Relaxed structures from a DFT study of the reaction O-SnI3* + H2O → O-SnI2(OH)* + HI (co-reactant's ligand exchange; following O-H* + SnI4 → O-SnI3* + HI; the grafted Sn is bonded to one O and two OH of the surface) on hydroxylated β-Ga2O3(010), with 5.8 terminal OH and 5.8 bridging OH per nm²

They can include metastable forms and reference structures, such as a clean host or a free molecule. Learned potentials proposed many of the starting structures, and made any amorphous part.

A slab (Ga48H31I3O88Sn), relaxed in r2SCAN+rVV10 with the first 64 atoms held:
171
Lattice="11.595 0 0 -2.9132 11.8541 0 0 0 27.5" pbc="T T F"
H 0.086 2.013 6
H 5.876 2.017 6.003
H 3.481 5.823 6.08
H 9.279 5.826 6.08
H 0.776 6.104 6.14
H 6.575 6.106 6.142
H 3.143 9.469 6.338
H 8.938 9.467 6.337
O 2.661 6.245 6.365
O 8.458 6.245 6.366
O -0.102 5.953 6.536
O 5.697 5.956 6.537
O 2.764 10.25 6.752
O 8.56 10.249 6.751
O -0.211 1.915 6.909
O 5.583 1.913 6.912
H -0.789 7.461 7.334
H 5.008 7.463 7.335
H 4.661 0.448 7.402
H 10.461 0.448 7.402
H -1.98 11.414 7.382
H 3.818 11.414 7.382
H 4.384 3.201 7.571
H 10.173 3.206 7.567
Ga 0.117 4.928 8.009
Ga 5.914 4.929 8.009
Ga 2.827 6.977 7.999
Ga 8.624 6.977 8
O 1.466 0.061 8.066
O 7.263 0.061 8.067
O -1.32 7.886 8.054
O 4.477 7.888 8.054
O 1.3 11.826 8.139
O 7.098 11.827 8.137
O 1.547 3.789 8.156
O 7.344 3.789 8.156
O 4.306 3.982 8.152
O 10.102 3.982 8.155
O 1.374 8.075 8.207
O 7.172 8.075 8.207
Ga 1.709 9.922 8.244
Ga 7.506 9.922 8.243
Ga 1.116 1.959 8.26
Ga 6.912 1.959 8.261
Ga 2.921 4.041 9.534
Ga 8.717 4.042 9.535
Ga 4.236 1.048 9.645
Ga 10.034 1.049 9.644
O 2.686 2.036 9.598
O 8.483 2.036 9.598
O 0.06 5.902 9.586
O 5.857 5.903 9.587
O 2.857 5.961 9.554
O 8.654 5.961 9.555
Ga -0.029 7.827 9.558
Ga 5.768 7.827 9.558
O 0.17 9.835 9.603
O 5.967 9.835 9.604
Ga -1.381 10.825 9.586
Ga 4.416 10.825 9.586
O 2.834 9.941 9.747
O 8.632 9.941 9.747
O 0.026 1.931 9.768
O 5.823 1.93 9.769
O -1.293 7.887 11.036
O 4.509 7.871 11.045
O 1.542 3.848 11.13
O 7.338 3.856 11.137
O 4.158 3.987 11.05
O 9.942 3.98 11.054
Ga -0.039 4.836 11.068
Ga 5.768 4.86 11.103
Ga 2.894 7.009 11.057
Ga 8.7 7.003 11.072
O 1.329 8.017 11.135
O 7.127 8.007 11.137
O 4.276 0.05 11.187
O 10.068 0.048 11.187
Ga 1.327 1.872 11.219
Ga 7.124 1.876 11.216
Ga 1.546 9.995 11.21
Ga 7.345 9.992 11.21
O -1.401 11.819 11.153
O 4.393 11.816 11.155
Ga 2.993 4.045 12.555
Ga 8.77 4.054 12.576
O 0.043 5.904 12.564
O 5.843 5.888 12.638
O 2.811 5.962 12.569
O 8.616 5.97 12.594
Ga -0.131 7.825 12.563
Ga 5.684 7.803 12.563
O 0.089 9.814 12.637
O 5.89 9.788 12.645
Ga 4.351 1.07 12.725
Ga 10.143 1.066 12.73
O 0.167 1.918 12.739
O 5.964 1.934 12.742
O 2.778 2.068 12.66
O 8.564 2.062 12.653
O 2.707 9.938 12.741
O 8.507 9.938 12.736
Ga -1.482 10.818 12.708
Ga 4.323 10.804 12.704
O 4.275 4.034 14.037
O 10.059 4.004 14.017
O 4.395 7.842 14.032
O -1.414 7.867 14.016
Ga 0.048 4.888 14.08
Ga 2.788 6.999 14.076
Ga 8.614 6.954 14.147
O 1.236 7.971 14.132
O 10.062 0.02 14.241
Ga 7.221 1.893 14.23
O 1.604 3.892 14.155
O 7.428 3.927 14.193
Ga 5.869 4.909 14.215
O 7.056 7.946 14.156
Ga 1.433 9.978 14.22
Ga 7.247 9.959 14.224
O 4.366 11.816 14.249
O 4.275 0.053 14.256
Ga 1.396 1.886 14.261
O -1.429 11.828 14.261
Ga 3.113 4.015 15.475
Ga 5.553 7.844 15.5
Ga -0.29 7.864 15.524
O 5.831 2.035 15.625
O 8.593 2.132 15.596
O 2.794 2.177 15.641
Ga 8.98 3.984 15.566
O 2.755 5.898 15.573
O 0.096 5.966 15.575
O 0.05 9.713 15.578
O 5.82 9.682 15.588
O 0.029 1.941 15.654
O 8.663 5.898 15.686
O 2.737 9.869 15.725
O 8.547 9.891 15.715
Ga 10.014 0.999 15.817
Ga 4.238 1.056 15.815
O 5.838 5.961 15.758
Ga -1.404 10.805 15.813
Ga 4.376 10.798 15.8
H -0.084 2.75 16.199
H -0.346 5.472 16.307
H 3.132 6.398 16.327
H 9.186 6.401 16.378
H 6.281 2.194 16.472
H 8.011 10.241 16.464
H 2.2 10.256 16.452
O 10.415 4.022 16.811
O 4.315 7.444 17.021
O -1.278 7.502 17.034
O 4.104 4.233 17.11
O 4.467 0.052 17.297
O 7.305 11.819 17.28
O -1.217 11.546 17.437
O 4.494 11.606 17.401
H -1.666 8.246 17.503
H 0.878 0.105 17.74
H 10.138 4.059 17.732
H 4.14 8.12 17.689
H 0.678 11.744 17.694
H 6.442 11.675 17.703
Sn 5.482 5.748 17.799
H 3.619 11.823 17.751
H 3.783 3.727 17.869
I 7.257 3.666 18.373
I 7.216 7.821 18.524
I 3.951 5.736 20.096

A slab (Ga48H31I3O88Sn), relaxed in r2SCAN+rVV10 with the first 64 atoms held:
171
Lattice="11.595 0 0 -2.9132 11.8541 0 0 0 27.5" pbc="T T F"
H 0.086 2.013 6
H 5.876 2.017 6.003
H 3.481 5.823 6.08
H 9.279 5.826 6.08
H 0.776 6.104 6.14
H 6.575 6.106 6.142
H 3.143 9.469 6.338
H 8.938 9.467 6.337
O 2.661 6.245 6.365
O 8.458 6.245 6.366
O -0.102 5.953 6.536
O 5.697 5.956 6.537
O 2.764 10.25 6.752
O 8.56 10.249 6.751
O -0.211 1.915 6.909
O 5.583 1.913 6.912
H -0.789 7.461 7.334
H 5.008 7.463 7.335
H 4.661 0.448 7.402
H 10.461 0.448 7.402
H -1.98 11.414 7.382
H 3.818 11.414 7.382
H 4.384 3.201 7.571
H 10.173 3.206 7.567
Ga 0.117 4.928 8.009
Ga 5.914 4.929 8.009
Ga 2.827 6.977 7.999
Ga 8.624 6.977 8
O 1.466 0.061 8.066
O 7.263 0.061 8.067
O -1.32 7.886 8.054
O 4.477 7.888 8.054
O 1.3 11.826 8.139
O 7.098 11.827 8.137
O 1.547 3.789 8.156
O 7.344 3.789 8.156
O 4.306 3.982 8.152
O 10.102 3.982 8.155
O 1.374 8.075 8.207
O 7.172 8.075 8.207
Ga 1.709 9.922 8.244
Ga 7.506 9.922 8.243
Ga 1.116 1.959 8.26
Ga 6.912 1.959 8.261
Ga 2.921 4.041 9.534
Ga 8.717 4.042 9.535
Ga 4.236 1.048 9.645
Ga 10.034 1.049 9.644
O 2.686 2.036 9.598
O 8.483 2.036 9.598
O 0.06 5.902 9.586
O 5.857 5.903 9.587
O 2.857 5.961 9.554
O 8.654 5.961 9.555
Ga -0.029 7.827 9.558
Ga 5.768 7.827 9.558
O 0.17 9.835 9.603
O 5.967 9.835 9.604
Ga -1.381 10.825 9.586
Ga 4.416 10.825 9.586
O 2.834 9.941 9.747
O 8.632 9.941 9.747
O 0.026 1.931 9.768
O 5.823 1.93 9.769
O 4.152 3.978 11.049
O -1.297 7.873 11.041
O 4.513 7.879 11.048
O 1.543 3.848 11.131
O 7.341 3.854 11.133
O 9.945 3.987 11.056
Ga -0.032 4.838 11.067
Ga 5.761 4.846 11.082
Ga 2.904 7.009 11.064
Ga 8.692 6.988 11.095
O 1.328 8.012 11.133
O 7.127 8.003 11.142
O 4.273 0.045 11.183
O 10.075 0.047 11.187
Ga 1.328 1.874 11.216
Ga 7.131 1.873 11.215
Ga 1.547 9.99 11.205
Ga 7.346 9.984 11.208
O -1.405 11.819 11.151
O 4.398 11.817 11.152
O 2.776 2.056 12.642
Ga 2.993 4.05 12.569
Ga 8.777 4.057 12.569
O 0.048 5.893 12.574
O 5.839 5.886 12.599
O 2.82 5.968 12.578
O 8.618 5.973 12.637
Ga -0.131 7.81 12.554
Ga 5.684 7.803 12.584
O 0.086 9.799 12.643
O 5.899 9.797 12.643
Ga 4.356 1.071 12.716
Ga 10.153 1.059 12.732
O 5.972 1.925 12.742
O 8.579 2.061 12.651
O 2.708 9.947 12.73
O 8.502 9.932 12.736
Ga -1.486 10.806 12.696
Ga 4.327 10.804 12.702
O 0.17 1.93 12.751
O 4.282 3.982 14.02
O 10.072 4.008 14.034
O -1.409 7.832 14.037
O 4.397 7.875 14.028
Ga 0.08 4.857 14.08
Ga 5.858 4.883 14.138
Ga 2.813 6.992 14.103
O 1.248 7.974 14.125
O 4.276 0.052 14.242
Ga 1.445 1.886 14.23
Ga 7.234 1.882 14.228
O 1.64 3.893 14.152
O 7.421 3.899 14.155
Ga 8.593 6.954 14.218
O 7.03 7.93 14.184
Ga 1.442 9.988 14.207
Ga 7.226 9.957 14.219
O -1.411 11.81 14.245
O 4.402 11.817 14.244
O 10.102 0.037 14.263
Ga 3.169 4.021 15.537
Ga 8.921 4.013 15.508
Ga -0.23 7.852 15.467
O 2.823 2.154 15.612
O 8.647 2.17 15.605
O 2.804 5.925 15.603
O 0.131 5.969 15.565
Ga 5.48 7.855 15.578
O 0.061 9.699 15.617
O 5.852 9.716 15.589
O 8.603 9.793 15.627
O 0.122 1.989 15.72
O 5.913 1.967 15.711
O 5.849 5.935 15.666
O 2.739 9.911 15.678
Ga 4.268 1.045 15.807
Ga 10.081 1.041 15.82
O 8.651 5.901 15.76
Ga -1.411 10.788 15.791
Ga 4.391 10.79 15.804
H -0.221 5.475 16.332
H 3.287 6.438 16.318
H 5.319 5.449 16.361
H 0.675 1.689 16.467
H 6.465 1.687 16.469
H 8.112 9.783 16.468
H 2.204 10.175 16.452
O 4.193 7.708 16.917
O 4.173 4.352 17.041
O 10.169 4.408 17.015
O -1.189 7.625 17.112
O 4.385 0.047 17.309
O -1.436 11.747 17.321
O 4.408 11.828 17.29
O 10.227 0.15 17.374
H 4.593 3.605 17.475
H 10.336 3.741 17.694
H -2.319 11.71 17.725
H 0.597 11.823 17.719
H 9.347 0.018 17.759
Sn 9.023 6.119 17.802
H 4.575 7.472 17.768
H 3.583 11.729 17.785
H -0.894 8.161 17.86
I 7.271 4.044 18.525
I 7.301 8.204 18.455
I -1.005 6.052 20.075

A slab (Ga48H31I3O88Sn), relaxed in r2SCAN+rVV10 with the first 64 atoms held:
171
Lattice="11.595 0 0 -2.9132 11.8541 0 0 0 27.5" pbc="T T F"
H 0.086 2.013 6
H 5.876 2.017 6.003
H 3.481 5.823 6.08
H 9.279 5.826 6.08
H 0.776 6.104 6.14
H 6.575 6.106 6.142
H 3.143 9.469 6.338
H 8.938 9.467 6.337
O 2.661 6.245 6.365
O 8.458 6.245 6.366
O -0.102 5.953 6.536
O 5.697 5.956 6.537
O 2.764 10.25 6.752
O 8.56 10.249 6.751
O -0.211 1.915 6.909
O 5.583 1.913 6.912
H -0.789 7.461 7.334
H 5.008 7.463 7.335
H 4.661 0.448 7.402
H 10.461 0.448 7.402
H -1.98 11.414 7.382
H 3.818 11.414 7.382
H 4.384 3.201 7.571
H 10.173 3.206 7.567
Ga 0.117 4.928 8.009
Ga 5.914 4.929 8.009
Ga 2.827 6.977 7.999
Ga 8.624 6.977 8
O 1.466 0.061 8.066
O 7.263 0.061 8.067
O -1.32 7.886 8.054
O 4.477 7.888 8.054
O 1.3 11.826 8.139
O 7.098 11.827 8.137
O 1.547 3.789 8.156
O 7.344 3.789 8.156
O 4.306 3.982 8.152
O 10.102 3.982 8.155
O 1.374 8.075 8.207
O 7.172 8.075 8.207
Ga 1.709 9.922 8.244
Ga 7.506 9.922 8.243
Ga 1.116 1.959 8.26
Ga 6.912 1.959 8.261
Ga 2.921 4.041 9.534
Ga 8.717 4.042 9.535
Ga 4.236 1.048 9.645
Ga 10.034 1.049 9.644
O 2.686 2.036 9.598
O 8.483 2.036 9.598
O 0.06 5.902 9.586
O 5.857 5.903 9.587
O 2.857 5.961 9.554
O 8.654 5.961 9.555
Ga -0.029 7.827 9.558
Ga 5.768 7.827 9.558
O 0.17 9.835 9.603
O 5.967 9.835 9.604
Ga -1.381 10.825 9.586
Ga 4.416 10.825 9.586
O 2.834 9.941 9.747
O 8.632 9.941 9.747
O 0.026 1.931 9.768
O 5.823 1.93 9.769
O 4.152 3.974 11.045
O -1.296 7.875 11.041
O 4.512 7.883 11.044
O 1.541 3.846 11.126
O 7.342 3.852 11.134
O 9.946 3.989 11.055
Ga -0.032 4.839 11.067
Ga 5.761 4.839 11.074
Ga 2.905 7.008 11.066
Ga 8.692 6.989 11.095
O 1.333 8.016 11.138
O 7.127 8.005 11.141
O 4.276 0.047 11.188
O 10.073 0.047 11.188
Ga 1.329 1.868 11.212
Ga 7.128 1.871 11.219
Ga 1.551 9.993 11.215
Ga 7.346 9.986 11.207
O -1.404 11.814 11.152
O 4.399 11.815 11.156
O 2.775 2.051 12.64
Ga 2.985 4.044 12.557
Ga 8.778 4.056 12.567
O 0.053 5.901 12.569
O 5.841 5.888 12.583
O 2.818 5.962 12.576
O 8.618 5.972 12.636
Ga -0.125 7.817 12.552
Ga 5.683 7.806 12.577
O 5.897 9.8 12.646
Ga 4.359 1.067 12.729
Ga 10.146 1.053 12.737
O 0.161 1.927 12.74
O 5.976 1.922 12.743
O 8.579 2.064 12.656
O 0.095 9.796 12.651
O 8.502 9.931 12.734
Ga -1.48 10.795 12.695
Ga 4.33 10.812 12.711
O 2.71 9.957 12.75
O 4.276 3.992 14.006
O 10.072 4.013 14.029
O -1.397 7.827 14.034
O 4.396 7.855 14.017
O 1.634 3.897 14.129
Ga 0.077 4.864 14.074
Ga 5.856 4.889 14.115
Ga 2.819 6.96 14.117
Ga 1.422 1.881 14.214
Ga 7.235 1.893 14.246
O 7.417 3.905 14.167
Ga 8.6 6.954 14.217
O 7.034 7.926 14.175
O 1.274 7.976 14.151
Ga 1.466 9.991 14.243
Ga 7.23 9.952 14.22
O -1.421 11.807 14.238
O 10.09 0.033 14.271
O 4.283 0.058 14.265
O 4.39 11.834 14.255
Ga 3.158 4.001 15.507
Ga 8.937 4.019 15.512
Ga -0.221 7.854 15.466
O 5.862 1.967 15.65
O 2.763 2.151 15.604
O 8.649 2.179 15.609
O 2.811 5.889 15.633
O 5.857 5.944 15.645
O 0.138 5.967 15.564
Ga 5.485 7.853 15.57
O 0.064 9.701 15.611
O 5.841 9.704 15.576
O 8.613 9.78 15.615
O 0.098 2.01 15.696
Ga 10.072 1.038 15.834
Ga 4.225 1.076 15.824
O 8.664 5.905 15.759
O 2.747 9.954 15.772
Ga -1.409 10.79 15.786
Ga 4.419 10.833 15.819
H -0.221 5.472 16.328
H 3.335 6.43 16.317
H 0.657 1.748 16.45
H 5.993 2.624 16.353
H 5.395 5.441 16.36
H 8.141 9.726 16.466
H 2.208 10.4 16.473
O 4.382 4.037 16.903
O 4.236 7.553 16.926
O 10.183 4.414 17.019
O -1.162 7.623 17.115
H 3.743 8.336 17.19
O 4.397 0.019 17.279
O -1.407 11.715 17.332
O 10.302 0.179 17.392
O 4.634 11.59 17.432
H 6.759 0.198 17.739
H 10.339 3.748 17.701
H -2.306 11.728 17.706
H 0.621 11.762 17.708
H 4.062 4.231 17.789
Sn 9.031 6.133 17.804
H -0.935 8.223 17.837
H 6.513 11.832 17.764
I 7.289 8.189 18.412
I 7.276 4.042 18.5
I -1.001 6.044 20.081

A slab (Ga48H31I3O88Sn), relaxed in r2SCAN+rVV10 with the first 64 atoms held:
171
Lattice="11.595 0 0 -2.9132 11.8541 0 0 0 27.5" pbc="T T F"
H 0.086 2.013 6
H 5.876 2.017 6.003
H 3.481 5.823 6.08
H 9.279 5.826 6.08
H 0.776 6.104 6.14
H 6.575 6.106 6.142
H 3.143 9.469 6.338
H 8.938 9.467 6.337
O 2.661 6.245 6.366
O 8.458 6.245 6.366
O -0.102 5.953 6.536
O 5.697 5.956 6.538
O 2.764 10.25 6.752
O 8.56 10.249 6.75
O -0.211 1.915 6.909
O 5.583 1.913 6.912
H -0.789 7.461 7.334
H 5.008 7.463 7.335
H 4.661 0.448 7.402
H 10.461 0.448 7.402
H -1.98 11.414 7.382
H 3.818 11.414 7.382
H 4.384 3.201 7.571
H 10.173 3.206 7.567
Ga 0.117 4.928 8.009
Ga 5.914 4.929 8.009
Ga 2.827 6.977 7.999
Ga 8.624 6.977 8
O 1.466 0.061 8.066
O 7.262 0.062 8.067
O -1.32 7.886 8.054
O 4.476 7.888 8.054
O 1.3 11.826 8.138
O 7.098 11.827 8.137
O 1.547 3.789 8.156
O 7.344 3.789 8.156
O 4.306 3.982 8.152
O 10.102 3.982 8.155
O 1.374 8.075 8.206
O 7.172 8.075 8.206
Ga 1.709 9.922 8.244
Ga 7.506 9.922 8.244
Ga 1.116 1.959 8.26
Ga 6.912 1.959 8.261
Ga 2.921 4.041 9.534
Ga 8.717 4.042 9.535
Ga 4.236 1.048 9.644
Ga 10.034 1.049 9.644
O 2.686 2.036 9.598
O 8.483 2.036 9.598
O 0.06 5.902 9.586
O 5.857 5.903 9.587
O 2.857 5.961 9.554
O 8.654 5.961 9.554
Ga -0.03 7.827 9.558
Ga 5.768 7.827 9.558
O 0.17 9.834 9.603
O 5.967 9.835 9.604
Ga -1.381 10.825 9.586
Ga 4.416 10.825 9.586
O 2.834 9.941 9.747
O 8.632 9.941 9.747
O 0.026 1.931 9.768
O 5.823 1.93 9.769
O -1.294 7.886 11.036
O 4.509 7.871 11.045
O 1.542 3.848 11.131
O 7.338 3.856 11.137
O 4.158 3.987 11.05
O 9.942 3.98 11.055
Ga -0.039 4.836 11.067
Ga 5.767 4.86 11.103
Ga 2.894 7.009 11.057
Ga 8.699 7.003 11.072
O 1.328 8.017 11.134
O 7.127 8.007 11.137
O 4.276 0.05 11.187
O 10.068 0.048 11.187
Ga 1.327 1.872 11.22
Ga 7.124 1.875 11.216
Ga 1.545 9.994 11.209
Ga 7.345 9.992 11.21
O -1.401 11.819 11.154
O 4.393 11.815 11.155
Ga 2.992 4.045 12.555
Ga 8.769 4.054 12.576
O 0.043 5.904 12.564
O 5.842 5.888 12.638
O 2.811 5.962 12.569
O 8.616 5.97 12.594
Ga -0.132 7.825 12.563
Ga 5.684 7.803 12.562
O 0.089 9.814 12.637
O 5.89 9.789 12.644
Ga 4.351 1.07 12.725
Ga 10.142 1.066 12.73
O 0.167 1.917 12.739
O 5.964 1.933 12.742
O 2.778 2.068 12.66
O 8.563 2.062 12.653
O 2.706 9.938 12.741
O 8.506 9.938 12.736
Ga -1.483 10.818 12.709
Ga 4.323 10.804 12.704
O 4.274 4.034 14.037
O 10.059 4.003 14.017
O 4.394 7.842 14.031
O -1.415 7.867 14.016
Ga 0.047 4.888 14.08
Ga 2.787 6.999 14.076
Ga 8.613 6.954 14.147
O 1.235 7.97 14.132
O 10.061 0.02 14.241
Ga 7.22 1.892 14.231
O 1.604 3.891 14.155
O 7.428 3.927 14.194
Ga 5.869 4.91 14.214
O 7.055 7.946 14.154
Ga 1.432 9.977 14.219
Ga 7.246 9.959 14.223
O 4.365 11.815 14.25
O 4.274 0.052 14.255
Ga 1.395 1.885 14.261
O -1.429 11.827 14.262
Ga 3.113 4.014 15.475
Ga 5.551 7.845 15.499
Ga -0.291 7.863 15.524
O 5.83 2.033 15.626
O 8.592 2.132 15.596
O 2.793 2.177 15.641
Ga 8.98 3.984 15.566
O 2.755 5.897 15.573
O 0.096 5.965 15.575
O 0.049 9.712 15.578
O 5.819 9.682 15.587
O 0.029 1.941 15.653
O 8.663 5.898 15.686
O 2.736 9.866 15.724
O 8.545 9.889 15.715
Ga 10.014 0.998 15.818
Ga 4.236 1.054 15.815
O 5.838 5.962 15.757
Ga -1.406 10.804 15.814
Ga 4.375 10.797 15.8
H -0.084 2.75 16.198
H -0.347 5.471 16.307
H 3.129 6.397 16.328
H 9.188 6.401 16.377
H 6.277 2.201 16.473
H 8.009 10.237 16.465
H 2.198 10.251 16.451
O 10.416 4.023 16.81
O 4.314 7.446 17.021
O -1.279 7.501 17.034
O 4.107 4.232 17.11
O 4.461 0.042 17.292
O 7.303 11.82 17.281
O -1.221 11.546 17.437
O 4.493 11.602 17.403
H -1.671 8.244 17.501
H 0.873 0.104 17.739
H 10.139 4.062 17.731
H 4.142 8.123 17.689
H 0.673 11.739 17.691
H 6.44 11.677 17.703
Sn 5.482 5.75 17.798
H 3.618 11.822 17.752
H 3.781 3.733 17.87
I 7.268 3.677 18.371
I 7.215 7.824 18.524
I 3.952 5.733 20.095

A slab (Ga48H33I3O89Sn), relaxed in r2SCAN+rVV10 with the first 64 atoms held:
174
Lattice="11.595 0 0 -2.9132 11.8541 0 0 0 30" pbc="T T F"
H 0.086 2.013 6
H 5.876 2.017 6.003
H 3.481 5.823 6.08
H 9.279 5.826 6.08
H 0.776 6.104 6.14
H 6.575 6.106 6.142
H 3.143 9.469 6.338
H 8.938 9.467 6.337
O 2.661 6.245 6.365
O 8.458 6.245 6.366
O -0.102 5.953 6.536
O 5.697 5.956 6.537
O 2.764 10.25 6.752
O 8.56 10.249 6.75
O -0.211 1.915 6.909
O 5.583 1.913 6.912
H -0.789 7.461 7.335
H 5.008 7.463 7.335
H 4.661 0.448 7.402
H 10.461 0.448 7.402
H -1.98 11.414 7.382
H 3.818 11.414 7.382
H 4.384 3.201 7.571
H 10.173 3.206 7.567
Ga 0.117 4.928 8.009
Ga 5.914 4.929 8.009
Ga 2.827 6.977 7.999
Ga 8.624 6.977 8
O 1.466 0.061 8.066
O 7.263 0.061 8.067
O -1.32 7.886 8.054
O 4.477 7.888 8.054
O 1.3 11.826 8.139
O 7.098 11.827 8.137
O 1.547 3.789 8.156
O 7.344 3.789 8.156
O 4.306 3.982 8.152
O 10.102 3.982 8.155
O 1.374 8.075 8.207
O 7.172 8.075 8.207
Ga 1.709 9.922 8.244
Ga 7.506 9.922 8.243
Ga 1.116 1.959 8.26
Ga 6.912 1.959 8.261
Ga 2.921 4.041 9.534
Ga 8.717 4.042 9.535
Ga 4.236 1.048 9.645
Ga 10.034 1.049 9.644
O 2.686 2.036 9.598
O 8.483 2.036 9.598
O 0.06 5.902 9.586
O 5.857 5.903 9.587
O 2.857 5.961 9.554
O 8.654 5.961 9.555
Ga -0.029 7.827 9.558
Ga 5.768 7.827 9.558
O 0.17 9.835 9.603
O 5.967 9.835 9.604
Ga -1.381 10.825 9.586
Ga 4.416 10.825 9.586
O 2.834 9.941 9.747
O 8.632 9.941 9.747
O 0.026 1.931 9.768
O 5.823 1.93 9.769
O 4.159 3.983 11.046
O 4.513 7.874 11.044
O 1.541 3.848 11.122
O 7.336 3.861 11.137
O 9.938 3.986 11.06
Ga -0.04 4.836 11.065
Ga 5.764 4.861 11.102
Ga 2.896 7.015 11.054
Ga 8.705 7.002 11.077
O -1.284 7.879 11.055
O 1.328 8.014 11.141
O 7.131 8.007 11.135
O 4.273 0.044 11.183
O 10.068 0.047 11.187
Ga 1.326 1.869 11.216
Ga 7.122 1.877 11.216
Ga 1.544 9.986 11.208
Ga 7.348 9.991 11.211
O -1.404 11.815 11.155
O 4.394 11.817 11.155
Ga 2.982 4.045 12.54
O 2.774 2.067 12.647
Ga 8.756 4.067 12.578
O 0.052 5.892 12.57
O 5.847 5.893 12.633
O 2.82 5.96 12.559
O 8.623 5.985 12.61
Ga -0.131 7.813 12.603
Ga 5.698 7.805 12.556
O 0.09 9.801 12.641
O 5.894 9.791 12.643
Ga 4.347 1.071 12.716
Ga 10.132 1.072 12.726
O 0.154 1.927 12.727
O 5.956 1.94 12.734
O 8.556 2.071 12.655
O 2.706 9.937 12.738
O 8.513 9.921 12.741
Ga -1.478 10.809 12.707
Ga 4.322 10.803 12.702
O 10.032 4.007 14.032
O 4.266 4.054 14.021
O 4.4 7.843 14.016
O 1.584 3.867 14.131
Ga 0.027 4.863 14.068
Ga 2.816 6.979 14.079
O -1.339 7.805 14.104
O 10.062 0.03 14.239
O 4.267 0.053 14.242
Ga 1.38 1.877 14.246
Ga 7.203 1.9 14.227
O 7.406 3.933 14.195
Ga 5.86 4.93 14.216
Ga 8.645 6.973 14.17
O 7.067 7.948 14.165
O 1.262 7.951 14.163
Ga 1.426 9.979 14.211
Ga 7.251 9.967 14.226
O -1.451 11.83 14.249
O 4.366 11.826 14.241
Ga 3.111 3.981 15.448
Ga 5.54 7.873 15.488
O 0.033 9.746 15.547
O 0.008 1.954 15.643
O 5.809 2.031 15.612
O 8.565 2.14 15.608
O 2.78 2.155 15.618
Ga 8.938 3.995 15.573
O 0.15 5.866 15.642
O 2.71 5.87 15.59
O 5.825 9.708 15.572
O 8.625 5.896 15.699
Ga -0.166 7.874 15.655
O 2.744 9.889 15.69
O 8.537 9.894 15.732
Ga 4.225 1.034 15.809
Ga 9.994 1.011 15.815
O 5.755 5.985 15.755
Ga -1.417 10.815 15.809
Ga 4.375 10.816 15.794
H 1.754 5.916 15.857
H -0.071 2.741 16.217
H -0.381 5.355 16.323
H 9.188 6.4 16.375
H 6.237 2.24 16.461
H 2.207 10.185 16.453
H 7.997 10.266 16.469
O 10.356 4.04 16.846
O -1.353 7.453 17.024
O 4.333 7.648 17.048
O 4.065 4.193 17.085
H 2.362 7.759 17.069
O 1.399 7.894 17.18
O 4.471 0.097 17.326
O 7.294 11.834 17.277
H -1.865 8.181 17.391
O -1.229 11.578 17.423
O 4.494 11.566 17.422
H 0.858 0.116 17.731
H 4.52 8.324 17.718
H 6.432 11.685 17.701
H 0.684 11.769 17.717
H 3.86 3.578 17.8
H 10.049 4.105 17.756
Sn 5.31 5.803 17.768
H 3.622 11.823 17.756
H 1.128 7.408 17.967
I 7.105 3.709 18.398
I 7.158 7.76 18.646
I 3.619 5.86 19.955
